* LiCuBr$_{2}$ (P4/mmm): rSCAN (remark: doubtful) electron effective mass 0.24 m_0
* zinc-blende CdS: LDA compression modulus 69 GPa; vs measured: CdS (P63mc): bulk modulus = 62 GPa